We ran r2SCAN+rVV10 on a free-standing (111) film of 5 cation layers cut from polar orthorhombic (Pca21) Hf0.5Zr0.5O2 (polar axis c, Hf and Zr in alternate planes, with 2 × (F⁻ added on the positive face and O replaced by F on the negative face) per 45 Å² cell) (remark: not checked against measurements; includes the effect of the field from its faces' net charge) and found that its excess stress per surface in the direction of the 7.14 Å cell edge (positive values tensile) is 3.39 N/m, its surface excess stress per side of the slab, at right angles to the 7.14 Å cell axis (negative if compressive) is 3.28 N/m and its excess shear stress per face along the 7.14 Å cell edge (absolute value) is 1.24 N/m.